Computed values

| Crystal | Space group | Functional | Result |
|---|---|---|---|
| Pb₆Rh₃Ba | Cmcm | r2SCAN | formation energy -0.33 eV/atom |
| Na2Mg3H8 | C2/m | r2SCAN shifted to the HSE06 gap | refractive index at long wavelengths 1.71; electronic permittivity 2.92; refractive index at 589 nm 1.75; birefringence at long wavelengths 0.052; birefringence at 589 nm 0.061; Abbe number 24 |
| La₁₀Se₁₉ | P4₂/n | HSE06 | calculated band gap 1.05 eV |
| BaLaAu3 | Cmcm | r2SCAN | permittivity at 633 nm (ε1) -2.2; permittivity at 633 nm (ε2) 11 |
| AlZn₁₆Sc₂ | R3m | r2SCAN | unscreened plasma energy of free electrons 4.19 eV; least unscreened plasma energy over polarisations 4.03 eV; lowest plasmon 12.88 eV; sunlight absorbed by an opaque piece 36 %; daylight through a 10 nm film 13 %; width of hyperbolic range 0.00 eV |
| SnPaRb₂Te₄ | P2/m | r2SCAN+rVV10 | formation energy -1.00 eV/atom |
| Al₄Au₃Sr₂Sb | P4̄m2 | r2SCAN | permittivity at 633 nm (ε1) -2.3; permittivity at 633 nm (ε2) 12 |
| HgSb₂ | I4₁/amd | r2SCAN+rVV10 | unscreened plasma energy of free electrons 6.12 eV; least unscreened plasma energy over polarisations 4.46 eV; lowest plasmon 14.11 eV; plasmonic quality −ε1/ε2 at 633 nm 0.91; sunlight absorbed by an opaque piece 22 %; daylight through a 10 nm film 13 % |
| PaCrSr₂S₆ | P2₁/c | r2SCAN | electron density of states mass 8.9 m_e; effective density of conduction states at 300 K 6.6e+20 per cm³; distance to the next conduction band of its spin 0.02 eV; hole mass 2.6 m_e; hole density of states mass 3.8 m_e; effective density of valence states at 300 K 1.8e+20 per cm³ |
| C₉H₉Cl₂NO | P1̄ | r2SCAN+rVV10 | electrons per atom (filled shells, C 2p) 2.7; band centre from the valence band top (filled shells, C 2p) -4.62 eV; electrons per atom (filled shells, H 1s) 0.6; band centre from the valence band top (filled shells, H 1s) -4.88 eV; electrons per atom (filled shells, O 2p) 4.6; band centre from the valence band top (filled shells, O 2p) -2.88 eV |
| Sc3TiNb3N8 | R-3m | r2SCAN | states at the Fermi level 0.23 per eV per atom |
| AlCo₂Mg | P4/mmm | r2SCAN | permittivity at 633 nm (ε1) -2.2; permittivity at 633 nm (ε2) 25 |